β-CSi, La on the Si site (LaSi), charge 0, 1 unpaired e⁻, defect conc. 1E20/cm³ by r²SCAN + T-matrix and Boltzmann transport (remark: this method missed its lab check; leaves out scattering by the defect's spin or reorientation; may not be converged in the phonon mesh) -> lattice thermal conductivity reduction at 300 K 70 %, 1/κ_defective − 1/κ_pristine at 300 K 4.5 m K/kW
2H-AlN, N vacancy, q = +1, defect density 1×10²⁰ cm⁻³, without phonon-carrier scattering, orientational average by HSE06 (partly with r²SCAN force constants) + T-matrix and Boltzmann transport (remark: the same calculation in r2SCAN missed its lab check on dopants that give free carriers; the defect's scattering is probably a little low; a lower structure may have been missed; this charge state may not be the stable one) -> lattice thermal conductivity reduction at 300 K 46 %, 1/κ_defective − 1/κ_pristine at 300 K 2.5 m K/kW